Computed values

## α-cristobalite SiO2(101) surface with 4.9 single silanol groups per nm², band of the O-H stretch of hydrogen-bonded OH bonded to Si (the 2nd highest in wavenumber of 4 such; one mode per cell) at the reacting site before the step Si-O-H* + HfCl4 → Si-O-HfCl3* + HCl (earlier: SiCl4 binds at O-H and loses Cl as HCl, then H2O replaces the grafted group's Cl with OH, releasing HCl (three times)), supercell cross-section 1.6 nm²
rev-vdW-DF2 results
remark: such values missed their lab check in r2SCAN+rVV10
wave number (harmonic): 3414 cm^-1